First-principles data

r²SCAN+U gives a (10$\bar{1}$)-oriented surface of monoclinic copper tantalum oxide Cu$_{2}$Ta$_{4}$O$_{11}$ in C2/c a VBM depth below vacuum of 5.66 eV.

r²SCAN gives tetragonal Ba-Sc-Ru compound Ba$_{3}$Sc$_{10}$Ru$_{8}$ in P4/mmm (remark: the magnetic order is undecided) a magnetic moment per atom of 0.02 Bohr magnetons per atom.